Sr2Sn2AsP (space group P4mm) by DFT-r2SCAN → electron–phonon coupling constant λ 0.63, percentage of the electron-phonon coupling constant λ from the three lowest branches 52 %, SC transition temperature (Tc) 1.7 K, Tc (anisotropic) 2.1 K, critical temperature Tc estimated with McMillan's equation 1.9 K, superconducting transition temperature from the Allen–Dynes formula 1.9 K
Ga7Te10 (space group R32) by DFT-r2SCAN → powder d_eff 22.5 pm/V, max. d_SHG (all polarizations parallel) 32.6 pm/V, Miller's delta 0.044 pm/V
LiMgAlH6 (space group P321) by DFT-r2SCAN → energy above the hull (EAH) 0.0 meV atom⁻¹, E_coh 2.57 eV per atom, calculated density 1.35 g/cc
CuAlP2S6 (space group R3) by r2SCAN and r2SCAN+rVV10 (remark: signs depend on the cell's orientation) → Pockels coefficient r33 1.73 pm/V, Pockels coefficient r22 0.38 pm/V, Pockels coefficient r11 -0.21 pm/V, Pockels coefficient r51 -0.14 pm/V, Pockels coefficient r13 -0.13 pm/V, Pockels coefficient r41 -0.02 pm/V
α-ThCl4, at 300 K by r2SCAN+rVV10 → lattice component of thermal conductivity (κl) 2.0 W/mK, isotopically pure κph 2.0 W/mK, lattice thermal conductivity of a polycrystal with 100 nm grains 1.3 W/mK, thermal diffusivity α (lattice only) 1.3 mm²/s, ρc_v 1.48 MJ/(m³ K), heat-capacity-weighted anharmonic linewidth (% of frequency) 2.8
CsHoZnSe3 (space group Cmcm) by r2SCAN+rVV10 → average phonon frequency of the Cs atoms 58 cm-1, average phonon frequency of the Ho atoms 101 cm-1, average phonon frequency of the Zn atoms 144 cm-1, average phonon frequency of the Se atoms 141 cm-1
Ga3SiCN3 (space group Pm) by DFT-r2SCAN → powder d_eff 4.32 pm/V, max. d_SHG (all polarizations parallel) 6.50 pm/V, Miller's delta 0.044 pm/V
ThPd2Si2 (space group I4/mmm) by DFT-r2SCAN → electron-phonon resistivity at 300 K 18.0 uOhm cm